Simulation summary

r²SCAN+D3(BJ) run on RbVOBr4 [C2] finished: mh* (harmonic average over directions) = 4.183 m_e
MACE-MPA-0 (machine-learned potential) run on Mg4Zn3CdSe8 [C2] finished: atomic volume = 26.2 Å3/atom
r²SCAN+rVV10 run on Ni2S [Cmcm] finished: ρ_calc = 5.890 g/cc, mean NN distance = 2.152 Å, a = 3.492 Å, unit cell dimension b = 13.55 Å, cell parameter along the c axis = 3.561 Å, ⟨dNN⟩ (S site, 4-fold coordination) = 2.156 Å
HSE06+D3 run on C12H8AgN5O3 [C2] finished: a = 27.04 Å, unit cell dimension b = 6.448 Å, cell parameter along the c axis = 3.735 Å, ρ_calc = 1.932 g/cc, mean NN distance = 1.193 Å, angle between the a and c axes of the conventional cell = 93.36 degrees
DFT-LDA run on rhombohedral boron subnitride B13N2 finished: density of states within about 0.4 eV of the Fermi energy = 0.180 states/eV per atom
r²SCAN+rVV10 run on Ge4SSe3 [Pm], +1% [010] uniaxial strain finished: mh* (harmonic average over directions) = 1.281 m_e, E_strain = 0.435 meV per atom, tension-positive uniaxial stress = 0.574 GPa
MACE-MPA-0 (machine-learned potential) run on W2Ni6SiGe3 [I4mm] (remark: without LO-TO splitting) finished: top zone-centre optical mode = 265 cm⁻¹
HSE06 hybrid DFT run on Ni2Al3 [I4/mmm] finished: atomic volume = 12.5 Å3/atom